DFT results

- gas-phase dissociative electron attachment e⁻ + InH3(SMe2) → InH3⁻ + Me2S: CCSD(T)//ωB97X-D3(BJ) (remark: not checked against measurements) E_th (thermochemical, 0 K) 0.10 eV
- Hf0.5Zr0.5O2 (Pca2₁) doped with Ti at 6.25% of the cation sublattice, unstressed, one Hf15Zr15Ti2O64 SQS, uniform polarization inversion, SA-type oxygen displacement across the cation planes, Pbcm structure on the path: HSE06 on r2SCAN+rVV10 geometries (remark: not checked against measurements) switching barrier E_b 165.8 meV per formula unit
- amorphous SiO2 with a methylated surface, used as a model of SiOCH, having 2.8 Si-CH3 and 1.4 OH per square nanometer, trimethylamine adsorbed, 1.45 nm² periodic slab, gas held at 10 Pa: transition-state theory on ωB97M-V//r2SCAN+rVV10 (remark: not checked against measurements; one patch of a glass that a learned potential made; the slab may have a lower form) log10 of the equilibrium fractional coverage by the intact molecule at 250 °C, ignoring reactions -5.3
- otherwise hydrogen-terminated Ge(001) 2x1 surface, reaction SiH3* + H* → SiH2* + H2(g) (elimination from an adsorbed fragment; the group's H leaves with the other site's H) at the two atoms of one dimer (Ge-SiH3 and Ge-H), 2.56 nm² supercell: r2SCAN+rVV10 (remark: not checked against measurements; a spin crossing wasn't calculated; the path's product lies well above the lowest) reverse barrier from the adsorbed products 0.11 eV
- initially clean m-HfO2(-111) with substitutional S_O at an areal density of 5.3 nm⁻², reaction O(surface) + 1/2 S2(g) → S(surface) + 1/2 O2(g), 1.31 nm² supercell: r2SCAN+rVV10 (remark: not checked against measurements) average reaction energy from zero to this coverage 1.80 eV
- c-Si, nearest-neighbor Se_Si–V_Si pair, M_tot = 1 μ_B at q = +1, M_tot = 2 μ_B at q = 0: HISS (remark: the spin is unsure) ΔQ in the one-dimensional configuration coordinate diagram (+1/0) 3.72 amu^½ Å, largest single-atom relaxation between charge states +1 and 0 0.30 Å
- Si(001)-(2×1), bare except at the reaction site, reaction PH2* → PH* + H* (decomposition of an adsorbed fragment; the group's H moves to a surface Si atom that is two bonds from its site, and its P atom bonds to a surface Si atom that is two bonds from its site) at the two atoms of one dimer (Si-PH2 and Ge-H), 2.36 nm² supercell: r2SCAN+rVV10 (remark: not checked against measurements; a bare dimer is flat rather than buckled in some state) reaction energy -0.43 eV, best-site reaction energy to the product, among the sites sampled -0.63 eV
- pyridine adsorbed on fluorinated α-Al2O3(0001), with 15.3 bridging F per nm², molecular adsorbate, areal density 0.73 nm⁻²: r2SCAN+rVV10 slab deformation energy 0.01 eV, adsorbate contribution to the deformation energy 0.00 eV, adsorbate-slab interaction energy, excluding deformation energies -0.40 eV, E_c^nl contribution to E_ads -0.28 eV